Calculated properties

Crystal & Symmetry & Functional & CO adsorption energy from relaxation with a machine-learned potential [eV] \\
\hline
orthorhombic PtSi (0 1 0) surface & - & PET-MAD, on a structure that it relaxed and DFT didn't & -1.02 \\
tetragonal CuBiOSe (1 0 2) surface & P4/nmm, #129 & learned potential, on a structure that it relaxed and DFT didn't & -0.52 \\